Simulation summary

vdW-DF-cx run on Y5Te (yttrium telluride), (110) film, about 13 Å thick, with Sc for the outermost Y finished: vacuum work function = 2.42 eV
PBEsol run on CoCuO3 (cobalt copper oxide) (R-3), (11-20) surface plane, 4.8 Å film (remark: doubtful) finished: vacuum work function = 6.06 eV